Simulation summary

Fe1 Li1 O6 Pb1 Sn1 [R3, no. 146] by SevenNet-0 (machine-learned potential) (remark: doubtful: the cell and its end members may not have kept one structure) => E_mix (ref. LiFePb₂O₆ and LiFeSn₂O₆, both R3) 8.913 meV/atom